Calculated properties

| formula | case | method | remark | ¹⁷O C_Q [MHz] | quadrupole asymmetry parameter η |
|---|---|---|---|---|---|
| amorphous oxide of Ga and Zn in the atomic ratio 2:1 | O atom (bonded to 3 Ga at 1.85 to 1.95 Å), defect-free quenched configuration #7 | DFT (r2SCAN) | such values missed their lab check; a learned potential made the glass | 5.36 | 0.13 |
| amorphous indium gallium zinc oxide with an atomic ratio of In:Ga:Zn = 1:1:2 | O atom (bonded to 3 In; 2.72 Å from the defect) at interstitial H (charge -1; as H on metal; nearest metals Zn at 1.7 Å, Zn at 1.8 Å, Zn at 2.8 Å, Zn at 3.0 Å and In at 3.0 Å) | DFT (r2SCAN) | such values missed their lab check; a learned potential made the glass; usually not the lowest form at this charge | 4.90 | 0.35 |